DFT results

- the reaction Al(C2H5)3I* → Al(C2H5)3* + I* on Al/Cu-terminated θ-CuAl2(101): r2SCAN+rVV10//rev-vdW-DF2 (remark: the same calculation in rev-vdW-DF2 missed its lab check; only an estimate, as no saddle converged) activation barrier from the adsorbed reactant 0.22 eV